{"formula": "ZnCd3S4", "sg": "#215", "xc": "DFT (LDA)", "remark": "without LO-TO splitting", "highest-frequency Γ mode without LO–TO splitting [cm-1]": 309}
{"formula": "WC-type VN", "sg": "P-6m2", "experiment": "VN (NaCl type, Fm-3m): shear modulus = 142 GPa, Young's modulus = 357 GPa", "xc": "DFT-PBE", "avg. Fermi velocity vF [10⁵ m/s]": 2.424, "isotropic shear modulus μ (Hill approximation) [GPa]": 258.6, "VRH Young's modulus [GPa]": 616.1, "elastic stiffness c11 [GPa]": 620.0, "elastic stiffness c12 [GPa]": 187.2, "elastic stiffness c13 [GPa]": 127.0}